orthorhombic Gd4O4Se3 in #38 / PBE / net moment 0.00 μB/atom
K6Fe2Ge5As7 in Cm / r2SCAN / net moment 0.00 μB/atom
orthorhombic InAcO3 in #62 / r2SCAN / net moment 0.00 μB/atom
orthorhombic CaAgAs in #62 / PBE / net moment 0.00 μB/atom
BaSb2O4 in Pccn / r2SCAN+rVV10 / net moment 0.00 μB/atom
monoclinic BaVCl3 in #11 / r2SCAN+U / net moment 0.00 μB/atom
tetragonal TbSF in #129 / r2SCAN (remark: 4f moments left out) / net moment 0.00 μB/atom
trigonal MnSe in #164 / r2SCAN / net moment 0.00 μB/atom
cubic Cs3AlCl6 in #225 / r2SCAN+rVV10 / net moment 0.00 μB/atom
LuIrTe in F-43m / PBE / net moment 0.00 μB/atom
Cs2CuAuCl6 in I4/mmm / r2SCAN+rVV10 / net moment 0.00 μB/atom
rhombohedral AuSn2As2 in #166 / r2SCAN / net moment 0.00 μB/atom
NiMo2O7 in R-3 / r2SCAN+U (remark: the magnetic order is undecided) / net moment 0.20 μB/atom
cubic RbAuTe in #198 / r2SCAN+rVV10 / net moment 0.00 μB/atom
rhombohedral Cs2Al2S3Br2 in #155 / PBE / net moment 0.00 μB/atom
orthorhombic TlSnI3 in #63 / r2SCAN+rVV10 / net moment 0.00 μB/atom